Computed values

At the HSE06 hybrid DFT level, the (001) facet of V4CuTe8 [No. 216] (10.7 Å film) (remark: doubtful: it includes the strain energy of another functional's geometry) shows an E_surf of 0.36 J m-2.